First-principles data

the gas-phase abstraction CuCl + SiH3 → Cu + SiH3Cl by transition-state theory with Eckart tunneling on PW6B95-D3(BJ)//ωB97X-D3(BJ) (remark: not checked against measurements; in ωB97M-V at 300 °C it's limited by collisions, so only an upper bound; overstated, as the saddle lies below the reactants) => log10 k at 100 °C (high-pressure limit, k in cm³ molecule⁻¹ s⁻¹) -9.3, log10 k at 200 °C (high-pressure limit, k in cm³ molecule⁻¹ s⁻¹) -9.3, log10 k at 300 °C (high-pressure limit, k in cm³ molecule⁻¹ s⁻¹) -9.3, log10 k at 400 °C (high-pressure limit, k in cm³ molecule⁻¹ s⁻¹) -9.2
gas-phase abstraction Cu(iPr-amd) + H → Cu(CH3CH(CH2)NC(CH3)NCH(CH3)CH3) + H2, iPr-amd: N,N'-diisopropylacetamidinate by transition-state theory with Eckart tunneling on ωB97M-V//ωB97X-D3(BJ) (remark: not checked against measurements; the pair may be trapped as a complex) => log10 k at 100 °C (high-pressure limit, k in cm³ molecule⁻¹ s⁻¹) -13.6, log10 k at 200 °C (high-pressure limit, k in cm³ molecule⁻¹ s⁻¹) -13.2, log10 k at 300 °C (high-pressure limit, k in cm³ molecule⁻¹ s⁻¹) -12.9, log10 k at 400 °C (high-pressure limit, k in cm³ molecule⁻¹ s⁻¹) -12.6
gas-phase reaction HfCpCl3 + Si(OH)2(OSiH3)2 → Hf(OSi(OH)(OSiH3)2)Cl3 + CpH, second reactant: a molecular model of a geminal silanol; surface modeled: silica by transition-state theory with Eckart tunneling on PW6B95-D3(BJ)//ωB97X-D3(BJ) (remark: not checked against measurements; another of the model's groups binds in the highest saddle, which may lie too low; part of the path wasn't followed, so the barrier may be higher) => log10 k at 100 °C (high-pressure limit, k in cm³ molecule⁻¹ s⁻¹) -23.7, log10 k at 200 °C (high-pressure limit, k in cm³ molecule⁻¹ s⁻¹) -22.6, log10 k at 300 °C (high-pressure limit, k in cm³ molecule⁻¹ s⁻¹) -21.8, log10 k at 400 °C (high-pressure limit, k in cm³ molecule⁻¹ s⁻¹) -21.2
gas-phase formation of SiHCl2CH3 and AlH(CH3)2 from SiH2Cl2 and Al(CH3)3 via ligand exchange by transition-state theory with Eckart tunneling on PBE0-D3(BJ)//ωB97X-D3(BJ) (remark: not checked against measurements) => log10 k at 100 °C (high-pressure limit, k in cm³ molecule⁻¹ s⁻¹) -22.6, log10 k at 200 °C (high-pressure limit, k in cm³ molecule⁻¹ s⁻¹) -21.0, log10 k at 300 °C (high-pressure limit, k in cm³ molecule⁻¹ s⁻¹) -20.0, log10 k at 400 °C (high-pressure limit, k in cm³ molecule⁻¹ s⁻¹) -19.2